ferroelectric orthorhombic HfO2, O vacancy, charge -1, spin 1/2, on the O site with 4 Hf at a mean 2.18 Å, about C1 symmetry, nucleus: Hf with 6 O at 2.10 to 2.22 Å, 3.31 Å from the atom with the most spin by PBEsol on HSE06 geometries (remark: hardly checked against measurements for such a metal; the electron may be partly the host's own; the orbital term is left out, and may be large; the isotropic part lacks core polarization) → isotropic ¹⁷⁷Hf hyperfine coupling a -8.12 MHz, axial ¹⁷⁷Hf hyperfine coupling b (A∥ = a + 2b) 5.41 MHz